anatase TiO₂ (space group I4₁/amd), Nb_Ti-Y_Ti pair by r²SCAN → charge-state transition level (+1/0) referenced to the VBM 0.21 eV
NiBaO₂ (space group Cmcm), N_O defect by HSE → charge-state transition level (0/-1) referenced to the VBM 1.35 eV, charge-state transition level (0/-1) under the CBM 1.33 eV